Task: estimate the r2SCAN result for Mn5Si3-type Y5Si3 (crystal structure from r2SCAN).
Answer: average carrier speed at the Fermi level 2.49 ×10⁵ m/s

Task: estimate the LAK result for alpha-Be17Ti2 (crystal structure from r2SCAN).
Answer: average carrier speed at the Fermi level 5.63 ×10⁵ m/s

Q: What does PBEsol give for MgNi2-type Zn2Nb (crystal structure from r2SCAN)?
A: The average carrier speed at the Fermi level is 3.44 ×10⁵ m/s.

Task: estimate the LAK result for orthorhombic Hg11K3 (space group Immm, orthorhombic) (r2SCAN-optimized geometry with lattice parameters a < b < c).
Answer: average carrier speed at the Fermi level 6.60 ×10⁵ m/s

Q: What does PBEsol give for tetragonal Ag4Lu (space group I4/m, tetragonal) (crystal structure from r2SCAN)?
A: The average carrier speed at the Fermi level is 7.79 ×10⁵ m/s.

Q: What does PBEsol give for cubic InPt4La (space group F-43m, cubic) (crystal structure from r2SCAN)?
A: The average carrier speed at the Fermi level is 3.94 ×10⁵ m/s.

Task: estimate the LAK result for hexagonal SnAgY (space group P63mc, hexagonal) (crystal structure from r2SCAN).
Answer: average carrier speed at the Fermi level 5.54 ×10⁵ m/s

Q: What does r2SCAN give for cubic InNb3 (space group Pm-3n, cubic) (crystal structure from r2SCAN) (remark: the lattice has imaginary phonons at 295 K in one or more functionals)?
A: The average carrier speed at the Fermi level is 2.95 ×10⁵ m/s.

Q: What does r2SCAN + SOC give for orthorhombic IrY3 (space group Pnma, orthorhombic) (structure optimized with r2SCAN, axes chosen so that b > a > c)?
A: The average carrier speed at the Fermi level is 1.33 ×10⁵ m/s.

Q: What does PBEsol give for mitrofanovite Pt3Te4 (space group R-3m, rhombohedral) (crystal structure from r2SCAN) (remark: without dispersion, so weakly bound layers or chains may lie too far apart)?
A: The average carrier speed at the Fermi level is 7.19 ×10⁵ m/s.

Task: estimate the r2SCAN + SOC result for tetragonal OsNb2B2 (space group P4/mnc, tetragonal) (crystal structure from r2SCAN).
Answer: average carrier speed at the Fermi level 2.92 ×10⁵ m/s

Task: estimate the r2SCAN + SOC result for anti-Th3P4-type La4Sb3 (crystal structure from r2SCAN) (remark: without dispersion, so weakly bound layers or chains may lie too far apart).
Answer: average carrier speed at the Fermi level 2.15 ×10⁵ m/s

Q: What does r2SCAN + SOC give for YNiSi3 (space group Cmmm) (r2SCAN structure, axes a < c < b)?
A: The average carrier speed at the Fermi level is 7.21 ×10⁵ m/s.

Q: What does LAK give for monoclinic MoAs2 (space group C2/m, monoclinic) (r2SCAN-relaxed structure, b < c < a)?
A: The average carrier speed at the Fermi level is 4.33 ×10⁵ m/s.

Q: What does HSE06 give for tetragonal AuNa2 (space group I4/mcm, tetragonal) (crystal structure from r2SCAN)?
A: The average carrier speed at the Fermi level is 12.0 ×10⁵ m/s.

Task: estimate the r2SCAN + SOC result for cubic InPd3 (space group Pm-3m, cubic) (crystal structure from r2SCAN).
Answer: average carrier speed at the Fermi level 5.61 ×10⁵ m/s

Task: estimate the PBEsol result for hcp Ca (crystal structure from r2SCAN).
Answer: average carrier speed at the Fermi level 4.67 ×10⁵ m/s

Task: estimate the LAK result for monoclinic RuSc3C4 (space group C2/m, monoclinic) (r2SCAN-relaxed structure, b < c < a).
Answer: average carrier speed at the Fermi level 4.24 ×10⁵ m/s

Q: What does r2SCAN give for hexagonal Sn3AuNa2 (space group P63/mmc, hexagonal) (crystal structure from r2SCAN)?
A: The average carrier speed at the Fermi level is 5.54 ×10⁵ m/s.

Q: What does r2SCAN + SOC give for orthorhombic NiMgGe (space group Pnma, orthorhombic) (crystal structure from r2SCAN, cell edges b, a, c in order of increasing length)?
A: The average carrier speed at the Fermi level is 6.03 ×10⁵ m/s.

Task: estimate the HSE06 result for La2Al2I (space group P63/mmc) (r2SCAN structure) (remark: without dispersion, so weakly bound layers or chains may lie too far apart).
Answer: average carrier speed at the Fermi level 5.96 ×10⁵ m/s

Q: What does r2SCAN + SOC give for hexagonal In2Sr (space group P63/mmc, hexagonal) (crystal structure from r2SCAN)?
A: The average carrier speed at the Fermi level is 5.49 ×10⁵ m/s.

Q: What does PBEsol give for In3S4 (space group Fd-3m) (r2SCAN structure)?
A: The average carrier speed at the Fermi level is 5.99 ×10⁵ m/s.

Q: What does HSE06 give for CaZn2 (space group P63/mmc) (r2SCAN structure)?
A: The average carrier speed at the Fermi level is 7.58 ×10⁵ m/s.